Calculated properties

| Crystal | Space group | System | Method | Work function [eV] |
|---|---|---|---|---|
| NdErNi(010) | Cmcm | ISPIN = 1 | r2SCAN | 2.51 |
| FePd3(101) | P4/mmm | - | r2SCAN | 4.55 |
| BaPt5 | P6/mmm | (11-20) surface | r2SCAN | 4.23 |
| YHfAu5(111) | P4/nmm | - | r2SCAN | 4.11 |
| Ti3Au2C2(0001) | R-3m | - | PBEsol | 3.94 |
| HfZr2C3(130) | Immm | - | r2SCAN | 4.08 |
| Cu3Sn(10-10) | P63/mmc | - | r2SCAN | 4.49 |
| TiTcSi(20-21) | P-62m | - | r2SCAN | 4.25 |